Calculations on the (100) surface of Pb5S4Se [I4/mmm] (8.3 Å film) with vdW-DF-C09 yield a theoretical band gap of 1.06 eV. With LDA, we obtain for a (11-20)-oriented surface of ordered AlP$_{0.5}$As$_{0.5}$ [P3m1, No. 156] (9.9 Å film) an electron affinity of 4.04 eV. With r2SCAN, we obtain for a (11-20)-oriented surface of LiMoC$_{2}$ [R-3m, No. 166] (9.2 Å film) a work function of 4.61 eV. With PBE, we obtain for a film, in (100) orientation, of NbMo$_{5}$ (about 8 Å thick ({111} on the underlying cubic axes), with W for the outermost Mo) a density of states within about 0.2 eV of the Fermi level of 0.840 states/eV per atom. With LDA, we obtain for a neutral vacant S site (site 4 of 4) in Sn$_{4}$S$_{5}$TeSe$_{2}$ [Cm, No. 8] (24-atom cell, from the pure elements) (remark: doubtful: it includes the strain energy of another functional's geometry) a formation energy of 1.57 eV. Calculations on a (10-10)-oriented surface of CaMgS$_{2}$ [R-3m, No. 166] (6.7 Å film) with r2SCAN yield an ionization potential of 5.29 eV. Calculations on ordered W$_{0.5}$Mo$_{0.5}$ [Imma, No. 74] with PBEsol yield a lattice constant a of 3.142 Å, a lattice constant b of 4.444 Å, a lattice constant c of 8.878 Å, a density of 14.99 g/cm³, a mean distance to the nearest neighbour of 2.718 Å and a shortest distance between two atoms of 2.718 Å. With r2SCAN, we obtain for ordered TaAs$_{0.25}$P$_{0.75}$ [Cm, No. 8] a volume of 16.2 Å³ per atom.